Calculated properties

At the transition-state theory on HSE06-D3(BJ)//r²SCAN+rVV10 (no better than guessing on published processes) level, the initial uptake of (cyclopentadienyl)tris(dimethylamido)hafnium with no inhibitor on wurtzite CoO(0001) with 5.7 bridging OH per nm² (a model of cobalt's native oxide) versus amorphous SiO2 with 4.1 OH per nm² (precursor at 10 Pa) (remark: r2SCAN+rVV10 missed its lab check on sticking probabilities; first steps on ideal surfaces, not a film's selectivity; one patch of a glass that a learned potential made; the slab has a lower form; this approach missed its lab check on selectivity; uptake on oxidised Co may be too high) shows a decades of uptake selectivity, oxidised Co over SiO2, at 150 °C of 0.0, a decades of uptake selectivity, oxidised Co over SiO2, at 250 °C of 0.0 and a decades of uptake selectivity, oxidised Co over SiO2, at 350 °C of 0.0.